rutile titanium dioxide(100) surface, 11.5 Å film
functional: PBEsol
theoretical bandgap: 2.08 eV
measured: bulk TiO2 (rutile, P42/mnm): band gap 3.0 eV (bulk)

CuSnO2 [P4mm, no. 99], 2D form, 1 layer
functional: PBE+D3(BJ)
mean NN distance: 2.022 Å
geometric thickness (center to center of the outermost atoms): 1.556 Å
a: 3.821 Å

Ga2In3As5(11-20) surface [R3m, no. 160], 8.4 Å film
functional: r2SCAN+rVV10
remark: doubtful: it includes the strain energy of another functional's geometry
surface energy γ: 0.67 J/m2

BiSbTe3 [R3m, no. 160], 2D form, 2 layers
functional: HSE06+D3(BJ)
theoretical bandgap: 0.70 eV

Ba4BiAsSb2O12 [I4/mmm, no. 139]
functional: MACE-MPA-0 (machine-learned potential)
remark: doubtful: the cell and its end members may not have kept one structure
enthalpy of mixing ΔH_mix from the P4/mmm end members Ba2BiSbO6 and Ba2AsSbO6: -23.44 meV atom⁻¹

VMoNi4 [C2/m]
functional: PBE
lowest Γ-point phonon frequency excluding acoustic modes (imaginary reported as negative): 129.6 cm^-1

CdZnSe2 [P3m1, no. 156]
functional: LDA
atomic volume: 24.6 Å³/atom

GaAl2As3(100) surface [Imm2, no. 44], 6.0 Å film
functional: PBE
theoretical bandgap: 0.25 eV

Ti3NbCN3 [R3m, no. 160], Mo(Ti) center (site 1 of 3), 1 in 12
functional: r2SCAN
electronic DOS in a window of about ±0.4 eV centered on the Fermi energy: 0.342 states/eV per atom

Hf4PtCd(100) surface [C2/m, no. 12], 17.3 Å film
functional: PBE
mean NN distance: 2.875 Å
slab thickness between the outermost nuclei: 15.35 Å
shortest nearest-neighbor distance: 2.681 Å

Zn5S2Te3 [R3m, no. 160]
functional: PBE0
theoretical Eg^dir: 1.956 eV

CdZnGa4O8 [F-43m]
functional: PBEsol+U
atomic volume: 10.9 Å³/atom